First-principles data

Formula; Symmetry; Case; Method; E_f [eV]
Al5Mn7Ni8; P4/mmm, #123; neutral vacancy on the Mn sublattice (V_Mn), manganese chemical potential at its upper limit; DFT-r2SCAN; 1.37
Ba8O24TaW3Zn4; Pm-3m, #221; neutral vacancy on the O sublattice (V_O), oxygen chemical potential at its upper limit; DFT-r2SCAN; 0.01
BaPtSb; I41md, #109; neutral vacancy on the Ba sublattice (V_Ba), barium chemical potential at its upper limit; DFT-r2SCAN; 4.26
Ac3O3Tl; C2/m, #12; neutral vacancy on the O sublattice (V_O), oxygen chemical potential at its upper limit; r2SCAN+rVV10; 5.98
Ga16Ir15; R-3m, #166; neutral vacancy on the Ir sublattice (V_Ir), iridium chemical potential at its upper limit; DFT-r2SCAN; -0.26
Sc2Se3; Ia-3, #206; neutral vacancy on the Se sublattice (V_Se), selenium chemical potential at its upper limit; r2SCAN+rVV10; 4.08
KB4CN3; P63/mmc; neutral N vacancy, N-rich; DFT-r2SCAN; 7.35
BaInO3; Pm-3m, #221; neutral vacancy on the O sublattice (V_O), oxygen chemical potential at its upper limit; DFT-r2SCAN; -0.75
Al4Ni13Pd2Ta; P4/m, #83; neutral vacancy on the Al sublattice (V_Al), aluminum chemical potential at its upper limit; DFT-r2SCAN; 3.57
Ca2O10PbSi2Sn; P21, #4; neutral vacancy on the O sublattice (V_O), oxygen chemical potential at its upper limit; DFT-r2SCAN; 2.39
TiO2(B); C2/m; neutral Ti vacancy, Ti-rich; DFT-r2SCAN; 13.00
H5Na3O16Se4; P-1, #2; neutral vacancy on the O sublattice (V_O), oxygen chemical potential at its upper limit; DFT-r2SCAN; 0.51
As2CdO6; P-31m, #162; neutral vacancy on the O sublattice (V_O), oxygen chemical potential at its upper limit; DFT-r2SCAN; 3.96
In2Mn2N8Sc3Ti4; P-3m1, #164; neutral vacancy on the In sublattice (V_In), indium chemical potential at its upper limit; DFT-r2SCAN; 0.25
Ag2Hg2Mg2NaS10Tl3; C222, #21; neutral vacancy on the Ag sublattice (V_Ag), silver chemical potential at its upper limit; DFT-r2SCAN; 1.49
MgBe10C4N2; P-4m2; neutral N vacancy, N-rich; DFT-r2SCAN; 5.81
Ca2MnPtSi2O10; P2/c; neutral O vacancy, O-rich; DFT-r2SCAN; 1.88
Hf3N6Y2; C2/m, #12; neutral vacancy on the N sublattice (V_N), nitrogen chemical potential at its upper limit; DFT-r2SCAN; 3.05
bismuthinite (Bi2S3); Pnma; neutral S vacancy, S-rich; r2SCAN+rVV10; 1.89
AuLa2Si2; C2/m, #12; neutral vacancy on the La sublattice (V_La), lanthanum chemical potential at its upper limit; DFT-r2SCAN; 2.70
YHfN2; R-3m; neutral N vacancy, N-rich; DFT-r2SCAN; 4.43
Mo8N12Na3; C2/m, #12; neutral vacancy on the N sublattice (V_N), nitrogen chemical potential at its upper limit; DFT-r2SCAN; 1.29
Ba5LaO18Ta4Zn2; P3, #143; neutral vacancy on the O sublattice (V_O), oxygen chemical potential at its upper limit; DFT-r2SCAN; 5.42
Ca2LaAl3Sn2O12; I41/acd; neutral O vacancy, O-rich; r2SCAN+rVV10; 5.67